* SnVO₄ (space group Cmmm, no. 65): Boltzmann equation in r2SCAN (remark: without scattering by spins) r2SCAN anisotropy ratio (max/min) of the lattice thermal conductivity κ_L at 300 K 1.88, smallest principal value of the lattice thermal conductivity tensor at 300 K calculated with the r²SCAN functional 12.56 W/m·K, BTE-calculated mean phonon thermal conductivity κ_ph at 300 K using the r²SCAN functional 18.36 W/m·K
* Mg₂CdTe₃ (space group Cc, no. 9): Boltzmann equation in r2SCAN r2SCAN anisotropy ratio (max/min) of the lattice thermal conductivity κ_L at 300 K 1.17, smallest principal value of the lattice thermal conductivity tensor at 300 K calculated with the r²SCAN functional 4.75 W/m·K, r2SCAN average phonon linewidth-to-frequency ratio at 300 K 1.1 %, BTE-calculated mean phonon thermal conductivity κ_ph at 300 K using the r²SCAN functional 5.03 W/m·K
* Cu₃In₂GaSe₆ (space group C2, no. 5): Boltzmann equation in r2SCAN r2SCAN anisotropy ratio (max/min) of the lattice thermal conductivity κ_L at 300 K 1.07, smallest principal value of the lattice thermal conductivity tensor at 300 K calculated with the r²SCAN functional 5.38 W/m·K, r2SCAN average phonon linewidth-to-frequency ratio at 300 K 2.8 %, BTE-calculated mean phonon thermal conductivity κ_ph at 300 K using the r²SCAN functional 5.62 W/m·K
* Mo3N2 (space group R-3m): Boltzmann equation in r2SCAN (remark: without scattering by electrons; metallic, and in good metals electrons carry most of the heat; the lattice part leaves out scattering by electrons, so may be too high) r2SCAN anisotropy ratio (max/min) of the lattice thermal conductivity κ_L at 300 K 1.48, smallest principal value of the lattice thermal conductivity tensor at 300 K calculated with the r²SCAN functional 17.41 W/m·K, BTE-calculated mean phonon thermal conductivity κ_ph at 300 K using the r²SCAN functional 23.01 W/m·K
* CaAgAs (space group P-62m, no. 189): Boltzmann equation in r2SCAN (remark: without scattering by electrons) r2SCAN anisotropy ratio (max/min) of the lattice thermal conductivity κ_L at 300 K 1.54, smallest principal value of the lattice thermal conductivity tensor at 300 K calculated with the r²SCAN functional 1.49 W/m·K, BTE-calculated mean phonon thermal conductivity κ_ph at 300 K using the r²SCAN functional 1.76 W/m·K
* Mg₅CdS₆ (space group C2/m, no. 12): Boltzmann equation in r2SCAN r2SCAN anisotropy ratio (max/min) of the lattice thermal conductivity κ_L at 300 K 1.16, smallest principal value of the lattice thermal conductivity tensor at 300 K calculated with the r²SCAN functional 4.18 W/m·K, r2SCAN average phonon linewidth-to-frequency ratio at 300 K 2.4 %, BTE-calculated mean phonon thermal conductivity κ_ph at 300 K using the r²SCAN functional 4.45 W/m·K
* Y₂IrO₆ (space group P2₁/c, no. 14): Boltzmann equation in r2SCAN (remark: without scattering by spins) r2SCAN anisotropy ratio (max/min) of the lattice thermal conductivity κ_L at 300 K 2.08, smallest principal value of the lattice thermal conductivity tensor at 300 K calculated with the r²SCAN functional 2.34 W/m·K, BTE-calculated mean phonon thermal conductivity κ_ph at 300 K using the r²SCAN functional 3.75 W/m·K
* Ba3InN (space group C2/m): Boltzmann equation in r2SCAN (remark: without scattering by electrons or spins; metallic, and in good metals electrons carry most of the heat; the lattice part leaves out scattering by electrons, so may be too high) r2SCAN anisotropy ratio (max/min) of the lattice thermal conductivity κ_L at 300 K 3.67, smallest principal value of the lattice thermal conductivity tensor at 300 K calculated with the r²SCAN functional 0.59 W/m·K, BTE-calculated mean phonon thermal conductivity κ_ph at 300 K using the r²SCAN functional 1.14 W/m·K
* NiV₂O₆ (space group P-1, no. 2): Boltzmann equation in r2SCAN (remark: without scattering by spins) r2SCAN anisotropy ratio (max/min) of the lattice thermal conductivity κ_L at 300 K 1.4, smallest principal value of the lattice thermal conductivity tensor at 300 K calculated with the r²SCAN functional 5.12 W/m·K, BTE-calculated mean phonon thermal conductivity κ_ph at 300 K using the r²SCAN functional 6.27 W/m·K
* La₆MnSn₂S₁₄ (space group P3, no. 143): Boltzmann equation in r2SCAN (remark: without scattering by spins) r2SCAN anisotropy ratio (max/min) of the lattice thermal conductivity κ_L at 300 K 1.15, smallest principal value of the lattice thermal conductivity tensor at 300 K calculated with the r²SCAN functional 1.28 W/m·K, BTE-calculated mean phonon thermal conductivity κ_ph at 300 K using the r²SCAN functional 1.34 W/m·K
* BiMnS₂Cl (space group Pnma, no. 62): Boltzmann equation in r2SCAN (remark: without scattering by spins) r2SCAN anisotropy ratio (max/min) of the lattice thermal conductivity κ_L at 300 K 2.21, smallest principal value of the lattice thermal conductivity tensor at 300 K calculated with the r²SCAN functional 0.92 W/m·K, BTE-calculated mean phonon thermal conductivity κ_ph at 300 K using the r²SCAN functional 1.39 W/m·K
* Mn₂AlCr₃Se₈ (space group R-3m, no. 166): Boltzmann equation in r2SCAN (remark: without scattering by spins) r2SCAN anisotropy ratio (max/min) of the lattice thermal conductivity κ_L at 300 K 1.06, smallest principal value of the lattice thermal conductivity tensor at 300 K calculated with the r²SCAN functional 9.30 W/m·K, BTE-calculated mean phonon thermal conductivity κ_ph at 300 K using the r²SCAN functional 9.65 W/m·K
* K₃FeO₃ (space group C2/m, no. 12): Boltzmann equation in r2SCAN (remark: without scattering by spins) r2SCAN anisotropy ratio (max/min) of the lattice thermal conductivity κ_L at 300 K 1.57, smallest principal value of the lattice thermal conductivity tensor at 300 K calculated with the r²SCAN functional 1.10 W/m·K, BTE-calculated mean phonon thermal conductivity κ_ph at 300 K using the r²SCAN functional 1.36 W/m·K
* ordered Mg₀.₂Hg₀.₈Te (space group I-4m2, no. 119): Boltzmann equation in r2SCAN (remark: without scattering by electrons) r2SCAN anisotropy ratio (max/min) of the lattice thermal conductivity κ_L at 300 K 1.24, smallest principal value of the lattice thermal conductivity tensor at 300 K calculated with the r²SCAN functional 0.62 W/m·K, BTE-calculated mean phonon thermal conductivity κ_ph at 300 K using the r²SCAN functional 0.72 W/m·K
* CdRuO4 (space group P2/c): Boltzmann equation in r2SCAN (remark: without scattering by spins) r2SCAN anisotropy ratio (max/min) of the lattice thermal conductivity κ_L at 300 K 3.24, smallest principal value of the lattice thermal conductivity tensor at 300 K calculated with the r²SCAN functional 1.22 W/m·K, BTE-calculated mean phonon thermal conductivity κ_ph at 300 K using the r²SCAN functional 2.37 W/m·K
* Mg₂AlCr₃S₈ (space group R-3m, no. 166): Boltzmann equation in r2SCAN (remark: without scattering by spins) r2SCAN anisotropy ratio (max/min) of the lattice thermal conductivity κ_L at 300 K 1.11, smallest principal value of the lattice thermal conductivity tensor at 300 K calculated with the r²SCAN functional 16.89 W/m·K, BTE-calculated mean phonon thermal conductivity κ_ph at 300 K using the r²SCAN functional 18.08 W/m·K